La6BiSe5 (C2/m) | r2SCAN+rVV10 | incompressibility 71 GPa
HgCdGeSe4 (No. 82) | r2SCAN+rVV10 | incompressibility 38 GPa
MoMnP (No. 62) | DFT-r2SCAN | incompressibility 200 GPa
LuY15O24 (No. 5) | DFT-r2SCAN | incompressibility 150 GPa
Y6InAs2Te3 (No. 12) | r2SCAN+rVV10 | incompressibility 68 GPa
BaV8O16 (No. 2) | r2SCAN+U | incompressibility 143 GPa
C4H2O4Pb (No. 14) | r2SCAN+rVV10 | incompressibility 22 GPa
elpasolite Cs2NaCeCl6 | r2SCAN+U | incompressibility 20 GPa
B2 strontium telluride | r2SCAN+rVV10 | incompressibility 40 GPa; vs observed: SrTe (Fm-3m): bulk modulus 40 GPa
Y2Pd3CuGa4 (No. 115) | DFT-r2SCAN | incompressibility 110 GPa
niobium oxide diiodide (NbOI2) (No. 5) | r2SCAN+rVV10 | incompressibility 30 GPa
CaSc2Zn9 (No. 166) | DFT-r2SCAN | incompressibility 82 GPa
Gd3Si2S8Br (No. 15) | DFT-r2SCAN | incompressibility 55 GPa
SrMg2Hf2O7 (I4/mmm) | DFT-r2SCAN | incompressibility 163 GPa
Ta2V3Pt (No. 194) | DFT-r2SCAN | incompressibility 234 GPa
Pd6Cu5Te (No. 71) | DFT-r2SCAN | incompressibility 158 GPa